compound & space group & case & method & remark & result \\
\hline
wurtzite gallium nitride & P6$_3$mc & boron replacing gallium neighboring the lithium interstitial (B$_{Ga}$–Li$_{i}$), charge +1, Cs symmetry, local vibrational mode: the highest of 9 & DFT-r2SCAN & - & proportion of the vibrational mode's kinetic energy localised on the boron of the defect 0.63; normalized kinetic energy distribution (KED) weight in the mode for a neighboring N atom 1.58 Å away from the defect's B 0.15; normalized kinetic energy distribution (KED) weight in the mode for a neighboring N atom 1.79 Å away from the defect's B 0.06; proportion of the vibrational mode's kinetic energy localised on the lithium of the defect 0.03; normalized kinetic energy distribution (KED) weight in the mode for a neighboring N atom 1.69 Å away from the defect's B 0.03; normalized kinetic energy distribution (KED) weight in the mode for a neighboring N atom 1.67 Å away from the defect's B 0.03 \\
reaction Ti(C6H6)2(g) + SiH3CH3(g) → TiSi(s) + 19/9 C6H6(g) + 2 H2(g) + 1/3 CH4(g) & - & - & ωB97M(2) with measured sublimation enthalpies and rev-vdW-DF2's formation energy of the solid & the same calculation in ωB97M-V missed its lab check & ΔH(298 K) of reaction -1.31 eV \\
α-cristobalite SiO$_2$(101) with 4.9 Q³ silanols/nm² & - & C atom (in C4H10GaO3; bonded to 2 H, O and C) of the adsorbed product of the step O-GaEt2* + O3 → O-GaEt(CH2CH2-OOOH)* (earlier: GaEt3 binds at O-H and loses Et as C2H6), surface coverage 0.61 nm⁻² & r2SCAN ΔSCF on r2SCAN+rVV10 geometries & its lab check passed, but had no case like this; the product may have lower forms & binding energy E$_b$ of the carbon 1s level with respect to the vacuum level of the surface without adsorbates (calibrated to one measured line) 291.66 eV \\
bare rutile GeO2(110) & - & ordered monolayer of the phosphonic acid C4H11O3P (R-PO(OH)2 → RPO3H* + H*, R = butyl, H* on a surface anion), 3.74 molecules per nm², 2 per cell & rev-vdW-DF2 & this kind of calculation missed its lab check; sensitive to the slab's thickness; such changes were mostly too negative; a proton has passed between the heads, so the equation gives their average form & Φ$_{coated}$ − Φ$_{uncoated}$ (step in E$_{vac}$ at zero band bending) -2.22 eV \\
ordered Hf$_{0.5}$Zr$_{0.5}$O$_2$ & Pc & sulfur replacing oxygen (S$_{O}$), O site, 2 Hf + 2 Zr neighbours at a mean 2.19 Å, net moment 0 μB at charge +6 and 1 μB at charge +5 & DD-r2SCAN & it has rearranged away from the named sites; one charge is never the lowest (negative U); an unsure charge correction; a lower structure may be missing; such values missed their lab check & Franck–Condon relaxation energy in charge state +6 after a vertical transition from charge state +5 2.61 eV; Huang–Rhys factor on the q = +6 potential energy surface, starting from the q = +5 structure 43; ħω_eff, charge state q = +6, along the +6/+5 configuration coordinate 58 meV; Franck–Condon relaxation energy in charge state +5 after a vertical transition from charge state +6 1.62 eV; Huang–Rhys factor on the q = +5 potential energy surface, starting from the q = +6 structure 49; ħω_eff, charge state q = +5, along the +6/+5 configuration coordinate 29 meV \\
monoclinic zirconia & - & zirconium self-interstitial (Zr$_{i}$), overall spin moment 1 μB when the defect charge is +3, 0 μB when it is +2 & DFT-r2SCAN & such energies were too low in their lab check & classical (Franck-Condon) emission energy for radiative electron capture at charge +3 0.66 eV; optical ionization energy (vertical) for electron detrapping from charge +2 2.04 eV \\
tungsten & Im$\bar{3}$m & interstitial-interstitial C–O complex, separated by 2.95 Å, 1 host atom adjacent to both, 6 W around C, 4 W around O, 108-site supercell & DFT-r2SCAN & - & change in relaxation volume upon pair formation -0.9 Å³; maximum host-atom displacement 0.41 Å; C Bader charge -1.64 e; minimum C-W distance 1.96 Å; O Bader charge -1.29 e; minimum O-W distance 1.95 Å \\
excess Si atom in non-crystalline Ni$_{60}$Nb$_{40}$ & - & inserted into the largest voids, then relaxed, average over sites & RPBE on r2SCAN geometries & the same calculation in r2SCAN missed its lab check; a learned potential made the glass; single hops understate the barrier to diffusion & lowest single-hop migration barrier 1.27 eV \\
H$_2$O uptake by the [Mn(C$_6$H$_5$O$_7$)(H$_2$O)$_4$]⁻ anion in aqueous solution yielding the [Mn(C$_6$H$_5$O$_7$)(OH)(H$_2$O)$_4$]²⁻ dianion and H⁺ & - & ligand, in any protonation state: citrate & LC-ωPBE-D3(BJ)/SMD//B3LYP-D4 with no outer waters and a literature proton hydration energy & the same calculation in ωB97M-V/SMD missed its lab check; the method's mean absolute error on like measurements is 4.1 log units & pKa value at 25 °C 18.6 \\
diamond cubic silicon & Fd$\bar{3}$m & substitutional selenium atom neighboring a substitutional tellurium atom (Se$_{Si}$–Te$_{Si}$), overall spin moment 1 μB when the defect charge is +1, 0 μB when it is 0 & HISS & depends on the cell's size; such barriers missed their lab check, and real ones can be far lower & non-radiative electron-capture barrier by Marcus theory, starting from charge state +1 0.12 eV \\
surface step Co(CO)$_4$(ads) → Co(CO)$_3$(ads) + CO(ads) on Co/Si-terminated CoSi(100) with a preadsorbed N(CH$_3$)$_2$ coverage of 2.6 nm⁻² & - & simulation cell of 1.17 nm² in the surface plane & rev-vdW-DF2 & this method missed its lab check on clean surfaces' barriers; the barrier may be too high, as the path starts above the reactants' lowest state; the saddle is mainly another motion than the bond's breaking; the clean surface's value is doubtful & ΔΔE_TS (covered − clean, each vs. gas phase) 0.52 eV \\
amorphous In-Ga-O with In:Ga = 2:1 & - & In atom (bonded to 6 O at 2.08 to 2.41 Å), defect-free, melt-quenched sample 3 & DFT-r2SCAN & such values missed their lab check, which had only other elements; a learned potential made the glass & QCC C_Q for In-115 313 MHz; quadrupolar asymmetry parameter η$_Q$ 0.79 \\
wurtzite aluminum nitride & - & gallium replacing aluminum neighboring hafnium replacing aluminum (Ga$_{Al}$–Hf$_{Al}$), minimum-energy configuration at every charge state & DFT-HSE06 & not checked against measurements & ΔV$_{rel}$ (q = +1, E$_F$ = E$_V$) 9.9 Å³; relaxation volume ΔV$_{rel}$ of the +1 charge state, Fermi energy at the conduction band edge 16.9 Å³; gradient of formation energy against tensile biaxial strain, (001) plane, charge +1, p-type limit (E$_F$ at VBM) -141 meV/%; slope of defect formation energy vs. tensile strain, uniaxial stress along [100], charge +1, Fermi level at the valence band edge -50 meV/% \\
4H-silicon carbide & - & boron replacing silicon neighboring magnesium replacing silicon (B$_{Si}$–Mg$_{Si}$), 4H host, -1 charge state, spin-1 center on two quasi-cubic Si sites, symmetry close to C1 & DD-PBE0 on HSE06 geometries & such values missed their lab check; the ground state is unsure; not corrected for spin contamination; D's sign means little & spin-spin contribution to the zero-field splitting D -1896 MHz; magnitude of the zero-field splitting parameter E (spin-spin contribution only) 573 MHz \\
germanium-I & - & substitutional boron atom neighboring a vacancy (B$_{Ge}$–V$_{Ge}$), overall spin moment 1 μB when the defect charge is -2, 0 μB when it is -3 & DD-r2SCAN & the pair isn't bound at some charges; less sure for a partly filled level; depends on the cell's size & total mass-weighted distortion ΔQ (-2/-3) 1.59 amu^½ Å; max. atomic displacement, -2/-3 0.07 Å \\
(0001) face of beta-Si$_3$N$_4$ carrying 6.0 NH$_2$ sites and 6.0 NH sites per nm² & - & band of the Si-N stretch of NH2 bonded to Hf and Si (one mode per cell) at the reacting site after the step N-Hf(NH2)(NMe2)2* + NH3 → N-Hf(NH2)2(NMe2)* + HNMe2 (earlier: Hf(NMe2)4 binds at N-H and loses NMe2 as HNMe2, then NH3 replaces the grafted group's NMe2 with NH2, releasing HNMe2), lateral cell size 1.5 nm² & DFT-PBEsol & another conformer than in r2SCAN+rVV10; the product may have lower forms & mean length of the bonds involved in the stretch 1.767 Å \\